First-principles data

We ran r²SCAN on the (110) face of tetragonal Ga2SiSe (#122) (film thickness 6.0 Å) and found that its ionization energy is 5.23 eV.
We ran sX-LDA on the (010) surface of In2Al3Sb5 (Imm2) (11.1 Å film) and found that its ionization energy is 5.14 eV.
When the (100) face of orthorhombic Pb4Se3Te (#44) (film thickness 12.4 Å) is calculated with LDA, the ionization energy is 4.71 eV.
We ran PBEsol on a (100) film of CaBi2F8 (about 8 Å thick (on the ordered crystal's own axes), with Cl for the outermost F) and found that its ionization energy is 5.33 eV.
When the (11-20) face of hexagonal Y2PdAs2 (#186) (film thickness 4.2 Å) is calculated with HSE06 (remark: doubtful: this k-mesh is coarse for a metal), the ionization energy is 4.61 eV.
When the (001) face of tetragonal VNbO4 (#88) (film thickness 5.1 Å) is calculated with r2SCAN+D3(BJ)-ATM, the ionization energy is 4.90 eV.
We ran PBEsol on the (11-20) face of rhombohedral CdHgS2 (#160) (film thickness 6.2 Å) and found that its ionization energy is 5.69 eV.
When the (100) surface of Mg3ZnO4 (Imm2) (8.7 Å film) is calculated with vdW-DF-C09, the ionization energy is 5.11 eV.
We ran TASK on the (11-20) face of rhombohedral Ti2Fe3Sb2 (#160) (film thickness 10.4 Å) and found that its ionization energy is 3.68 eV.
We ran HISS on the (100) surface of BaPb2F5I (P4/nmm) (9.0 Å film) and found that its ionization energy is 7.23 eV.
We ran r2SCAN+rVV10 on a sheet of SnGeO3 (R-3) (1 layer) and found that its ionization energy is 5.93 eV.
When a 2D slab of monoclinic Hf3ZrTiSe10 (#8) (2 layers thick) is calculated with LDA, the ionization energy is 5.60 eV.
When the (100) face of tetragonal Sr4BiTe2Br (#139) (film thickness 9.9 Å) is calculated with r²SCAN, the ionization energy is 3.61 eV.
When the (110) face of monoclinic NiVO4 (#15) (film thickness 9.0 Å) is calculated with r²SCAN, the ionization energy is 8.06 eV.
We ran r2SCAN+D3(BJ) on a 2D slab of tetragonal BiOBr (#129) (2 layers thick) and found that its ionization energy is 7.44 eV. In experiments on BiOBr (P4/nmm), the ionisation energy is 5.94 eV (as-prepared powder, UPS).
When the (100) face of tetragonal PbClI (#129) (film thickness 9.5 Å) is calculated with PBEsol, the ionization energy is 6.46 eV.
We ran r²SCAN on the (010) face of monoclinic Ba2ThCu2S5 (#12) (film thickness 4.1 Å) and found that its ionization energy is 4.11 eV.
When the (100) face of monoclinic LiAuS2 (#12) (film thickness 13.4 Å) is calculated with BEEF-vdW, the ionization energy is 6.37 eV.
We ran HISS+SOC on the (100) face of stannite Ag2CdGeSe4 (film thickness 11.7 Å) and found that its ionization energy is 6.74 eV.
When a sheet of Mo2S3Te (Pmc21) (2 layers) is calculated with sX-LDA (remark: doubtful), the ionization energy is 6.40 eV.
When the (100) face of tetragonal Ga5As4Sb (#119) (film thickness 4.1 Å) is calculated with HISS, the ionization energy is 5.44 eV.
We ran r²SCAN on the (10-10) surface of Ca3N2 (R-3c) (5.3 Å film) and found that its ionization energy is 2.42 eV.
We ran rVV10 on a sheet of SrInBF6 (P1) (2 layers) (remark: doubtful) and found that its ionization energy is 7.29 eV.
When the (11-20) face of rhombohedral SrGeF6 (#166) (film thickness 7.1 Å) is calculated with LDA, the ionization energy is 9.75 eV.